First-principles data

Within PBEsol+SOC, Fe4Ir2GaGe (P-4m2) is found to have a total magnetic moment per atom of 1.23 Bohr magnetons per atom.
Within PBEsol, FeCaOTe (P2_1/m, no. 11) (-1% (001) biaxial strain) is found to have a total magnetic moment per atom of 0.00 Bohr magnetons per atom.
Within HSE06, BiFe2CaO6 (R3, no. 146) (collinear AFM, moments changing sign from one (0001) plane to the next) is found to have a total magnetic moment per atom of 0.10 Bohr magnetons per atom.
Within MS-B86bl, CuMnHf4 (P4/mmm, no. 123) (+1% uniaxial deformation along [100]) is found to have a total magnetic moment per atom of 0.00 Bohr magnetons per atom.
Bi2FeY6 (P-62m, no. 189) was studied in AM05, where its total magnetic moment per atom equals 0.06 Bohr magnetons per atom.
Within r2SCAN, Fe5NbHf4 (P4/mmm, no. 123) (collinear AFM, moments changing sign from one (100) plane to the next) is found to have a total magnetic moment per atom of 0.00 Bohr magnetons per atom.
YVNO (P4/mmm) was studied in HSE06, where its total magnetic moment per atom equals 0.00 Bohr magnetons per atom.
VTa2O6 (P4_2/mnm, no. 136) (+2% (001) biaxial strain) was studied in PBEsol (remark: not the ground state), where its total magnetic moment per atom equals 0.31 Bohr magnetons per atom.